[DFT-PBEsol] Ta2O5 (Cmmm), +3% uniaxial strain along [100]: lowest optical phonon at the zone centre (negative if imaginary) = -84.51 cm⁻¹
[DFT-PBE] PbTiO3 (Amm2): lowest optical phonon at the zone centre (negative if imaginary) = 61.37 cm⁻¹
[PET-OMat-S (machine-learned potential)] Ni2Cu2CdGe (P-6m2): lowest optical phonon at the zone centre (negative if imaginary) = -42.76 cm⁻¹
[PET-MAD-S 1.6 (machine-learned potential)] Sr2ZnN2 (I4/mmm), +2% biaxial strain in the (001) plane: lowest optical phonon at the zone centre (negative if imaginary) = 120.3 cm⁻¹
[PET-MAD-S 1.6 (machine-learned potential)] ordered Ta0.5Nb0.5P (Imm2): lowest optical phonon at the zone centre (negative if imaginary) = 147.6 cm⁻¹
[DFT (LDA)] CaCdSi2O6 (C2/c), on the lattice of CaZnSi2O6: lowest optical phonon at the zone centre (negative if imaginary) = 49.74 cm⁻¹, mean electronic relative permittivity = 3.346, long-wavelength refractive index (mean over directions) = 1.829
[DFT-PBE] Mn7FeNi8 (Fmmm): lowest optical phonon at the zone centre (negative if imaginary) = 49.98 cm⁻¹
[MACE-MPA-0 (machine-learned potential)] HfZrSn2O8 (P-4m2): lowest optical phonon at the zone centre (negative if imaginary) = 35.33 cm⁻¹
[MACE-MPA-0 (machine-learned potential)] PtCdS2 (P4/mmm): lowest optical phonon at the zone centre (negative if imaginary) = -69.06 cm⁻¹
[PBEsol+D3(BJ)] ordered CdTe0.5Se0.5 (P-4m2): lowest optical phonon at the zone centre (negative if imaginary) = 33.81 cm⁻¹
[PBE+D3] antifluorite Mg2Pb: lowest optical phonon at the zone centre (negative if imaginary) = 171.4 cm⁻¹
[PET-OMat-S (machine-learned potential)] NbCo4Ni3Si4 (Pm): lowest optical phonon at the zone centre (negative if imaginary) = 66.35 cm⁻¹
[PET-OMat-S (machine-learned potential)] Pb3CdSeTe3 (Pmmm), -1.2% uniaxial strain along [010]: lowest optical phonon at the zone centre (negative if imaginary) = -31.25 cm⁻¹
[SevenNet-0 (machine-learned potential)] CdSnW2O8 (P2): lowest optical phonon at the zone centre (negative if imaginary) = 41.39 cm⁻¹
[Stillinger-Weber (force field)] ordered W0.5Mo0.5Se2, 2D sheet, +1.5% uniaxial strain in its plane, at right angles to a shortest lattice vector: lowest optical phonon at the zone centre (negative if imaginary) = 120.8 cm⁻¹
[MACE-MPA-0 (machine-learned potential)] ZnCuO2 (P4/mmm): lowest optical phonon at the zone centre (negative if imaginary) = 115.9 cm⁻¹
[PET-OMat-S (machine-learned potential)] Ru3Nb3CN5 (P4mm): lowest optical phonon at the zone centre (negative if imaginary) = -206.9 cm⁻¹
[PET-OMat-S+D3(BJ) (machine-learned potential)] wurtzite ZnS: lowest optical phonon at the zone centre (negative if imaginary) = 69.42 cm⁻¹
[PET-MAD-S 1.6 (machine-learned potential)] B3Al3PSb5 (P3m1): lowest optical phonon at the zone centre (negative if imaginary) = 39.16 cm⁻¹
[DFT-PBE] InAlSbAs (R3m): lowest optical phonon at the zone centre (negative if imaginary) = 45.85 cm⁻¹
[DFT (LDA)] CdZnSe2 (P3m1): lowest optical phonon at the zone centre (negative if imaginary) = 34.59 cm⁻¹
[MACE-MPA-0+D3(BJ) (machine-learned potential)] GaAlSb2 (Cm): lowest optical phonon at the zone centre (negative if imaginary) = 41.20 cm⁻¹
[SevenNet-l3i5 (machine-learned potential)] B4P3N (P-43m): lowest optical phonon at the zone centre (negative if imaginary) = 343.4 cm⁻¹
[MACE-MPA-0 (machine-learned potential)] Pd2CoPtGe4 (Pm): lowest optical phonon at the zone centre (negative if imaginary) = 74.81 cm⁻¹
[DFT-PBE] MgCdTe2 (P4/mmm), -1.5% uniaxial strain along [001]: lowest optical phonon at the zone centre (negative if imaginary) = 23.88 cm⁻¹
[EAM (force field)] CoCuAl (P3m1) (remark: doubtful: it relaxed to a cell whose proportions differ from the given one's by over 8%): lowest optical phonon at the zone centre (negative if imaginary) = 88.89 cm⁻¹
[PET-OMAD-S (machine-learned potential)] YScInN3 (I4mm), -2% biaxial strain in the (100) plane: lowest optical phonon at the zone centre (negative if imaginary) = 111.2 cm⁻¹
[PET-OMAD-S (machine-learned potential)] Sn2CGe (P-4m2), at 6 GPa: lowest optical phonon at the zone centre (negative if imaginary) = 77.60 cm⁻¹
[SevenNet-0 (machine-learned potential)] Ba2MnS3 (P-6) (remark: doubtful: it relaxed to a cell whose proportions differ from the given one's by over 8%): lowest optical phonon at the zone centre (negative if imaginary) = 56.57 cm⁻¹
[DFT-PBE] ordered SnS0.5Te0.5, 2D sheet, +1% biaxial strain in its plane: lowest optical phonon at the zone centre (negative if imaginary) = -102.5 cm⁻¹
[DFT-PBEsol] cubic BaCl2: lowest optical phonon at the zone centre (negative if imaginary) = 131.1 cm⁻¹, mean electronic relative permittivity = 3.031
[PET-OMat-S (machine-learned potential)] PbGe2Te3 (Immm): lowest optical phonon at the zone centre (negative if imaginary) = -96.76 cm⁻¹